Computed values

| compound | system | method | remark | bare-substrate work function [eV] |
|---|---|---|---|---|
| bare Al(111) | ordered monolayer of the carboxylic acid C7H5F9O2 (R-COOH → RCOO* + ½ H2, R = 1H,1H,2H,2H-perfluorohexyl), 2.42 molecules per nm², 1 per cell | optB88-vdW on rev-vdW-DF2 geometries | not checked against measurements; noisy by about 0.05 eV | 4.21 |
| bare (110)-oriented tantalum surface | ordered monolayer of the amine C4H11N (R-NH2 → RNH2*, R = butyl), 2-molecule cell, 5.21 molecules/nm² | optB88-vdW on rev-vdW-DF2 geometries | not checked against measurements; noisy by about 0.05 eV | 4.99 |
| bare (111)-oriented iridium surface | ordered monolayer of the thiol C12H23F3S (R-SH → RS* + ½ H2, R = 12,12,12-trifluorododecyl), 2-molecule cell, 4.49 molecules/nm² | BEEF-vdW on rev-vdW-DF2 geometries | not checked against measurements | 5.72 |
| adsorbate-free RuO$_2$(110) | ordered monolayer of the alcohol C4H10O (R-OH → RO* + H*, R = butyl, H* on a surface anion), 2-molecule cell, 3.4 molecules/nm² | BEEF-vdW on rev-vdW-DF2 geometries | not checked against measurements; r2SCAN+rVV10's magnetism here may be an artefact | 5.79 |